Simulation summary

GGA-PBEsol predicts that tetragonal N4 Ti1 W1 Zr2 in P4/mmm, #123 has a DOS within ~0.4 eV of E$_F$ of 0.482 states/eV per atom.
r2SCAN+rVV10 predicts that Sb$_{\mathrm{S}}$ (site 6 of 8) in trigonal Mo1 S8 V1 W2 in P3m1, #156 (3.12% Sb doping) has a DOS within ~0.4 eV of E$_F$ of 0.196 states/eV per atom, a spin polarization near E$_F$ of -25.93 %, a total magnetic moment per cell of 3.728 μ_B and a largest local spin magnetic moment μ$_{spin}$ of 0.960 μ_B.